Crystal	Space group	Theory	Enthalpy of formation [eV per atom]
In1 N4 Sc1 Y2	R3m	PET-OMAD-S (machine-learned potential)	-1.40
Br2 Cl1 Sc1	P1	r2SCAN+D3(BJ)	-2.29